LaPdSi [I4_1md]
functional: r2SCAN
atomic volume: 22.4 Å3/atom

WNi4Pd3 [I4/mmm]
functional: r2SCAN
atomic volume: 12.7 Å3/atom

PdPtB [Pmn21]
functional: r2SCAN
atomic volume: 12.9 Å3/atom

Cu3GeSeS3 [Cm]
functional: r2SCAN
atomic volume: 18.7 Å3/atom